First-principles data

We ran r²SCAN+U on InMo₄O₆ (space group P4/mbm) and found that its net moment is 0.0 μB/atom.
We ran DFT-r2SCAN on DyFe₂B₂ (space group I4/mmm) (remark: 4f moments left out; the magnetic order is undecided) and found that its net moment is 0.6 μB/atom.
When GeSi2O6 (space group C2/c) is calculated with DFT-r2SCAN, the net moment is 0.0 μB/atom.
When CdSnF₆ (space group R-3) is calculated with DFT-r2SCAN, the net moment is 0.0 μB/atom.
We ran DFT-r2SCAN on Dy6Ni2Si (space group Immm) (remark: 4f moments left out) and found that its net moment is 0.0 μB/atom.
We ran DFT-r2SCAN on SnGe₂O₆ (space group Pbcn) and found that its net moment is 0.0 μB/atom.
We ran DFT-r2SCAN on BaLuCuS₃ (space group Cmcm) and found that its net moment is 0.0 μB/atom.
When MnBO₃ (space group C2/c) is calculated with DFT-r2SCAN, the net moment is 0.0 μB/atom.
We ran DFT-HSE06 on InGeTe₃ (space group P-31m) and found that its net moment is 0.0 μB/atom.
When Ra₃Cr₂Se₆ (space group R-3c) is calculated with DFT-r2SCAN, the net moment is 0.0 μB/atom.
When KBi₂ (space group Fd-3m) is calculated with DFT-r2SCAN, the net moment is 0.0 μB/atom.
We ran DFT-HSE06 on AgZn₂AlSe₄ (space group I-42m) and found that its net moment is 0.0 μB/atom.
We ran DFT-HSE06 on Ag₂CdSiTeSe₃ (space group Cm) and found that its net moment is 0.0 μB/atom.
We ran r²SCANh on ilmenite-type ZnSnO₃ and found that its net moment is 0.0 μB/atom.
When Mg₂ZrSn (space group P4/nmm) is calculated with r²SCAN+rVV10, the net moment is 0.0 μB/atom.
When NaAl₆Sb₇Te₈Cl₂₄ (space group P1) is calculated with r²SCAN+rVV10, the net moment is 0.0 μB/atom.
We ran DFT-r2SCAN on MoPd₃ (space group R-3m) and found that its net moment is 0.0 μB/atom.
When BaTa₄O₆ (space group P4/mmm) is calculated with r²SCANh, the net moment is 0.0 μB/atom.
We ran DFT-r2SCAN on Ti3Co5B2 (space group P4/mbm) and found that its net moment is 0.0 μB/atom.
We ran DFT-r2SCAN on ordered Mg₀.₂₅Hg₀.₇₅Te (space group P-43m) and found that its net moment is 0.0 μB/atom.
We ran DFT-HSE06 on Ca₂NdTaO₆ (space group Pc) (remark: 4f moments left out) and found that its net moment is 0.0 μB/atom.
When Ag2HgGeTe3Se (space group Cm) is calculated with r²SCAN+rVV10, the net moment is 0.0 μB/atom.
We ran DFT-r2SCAN on CuGeF₆ (space group P-1) and found that its net moment is 0.0 μB/atom.
We ran DFT-PBEsol on Hf₃BN₂ (space group Cmcm) and found that its net moment is 0.0 μB/atom.
When Mn₃Pt (space group P6₃/mmc) is calculated with DFT-r2SCAN, the net moment is 0.9 μB/atom.
We ran DFT-r2SCAN on Sc₇ZrN₈ (space group Fm-3m) and found that its net moment is 0.0 μB/atom.
We ran DFT-r2SCAN on SrLa4Al4TiO15 (space group Pmma) and found that its net moment is 0.0 μB/atom.
We ran r²SCAN+U on AlCrO₃ (space group C2/c) and found that its net moment is 0.0 μB/atom.
We ran DFT-r2SCAN on Zr2Nb2C3 (space group P4/mmm) and found that its net moment is 0.0 μB/atom.
We ran PBE0 on CrF₃ (space group R-3c) and found that its net moment is 0.0 μB/atom.
We ran DFT-HSE06 on La₂MgGeO₆ (space group P2₁/c) and found that its net moment is 0.0 μB/atom.
When BiTiNbO₆ (space group P1) is calculated with r²SCAN+rVV10, the net moment is 0.0 μB/atom.